Calculated properties

ScTa5 in C2/m by r²SCAN => mean distance from the Ta site to its first shell of neighbours 3.068 Å
Ta5Ag3 in C2/m by r²SCAN (remark: doubtful: the result may have an error that comes from the set-up or the analysis) => mean distance from the Ta site to its first shell of neighbours 3.014 Å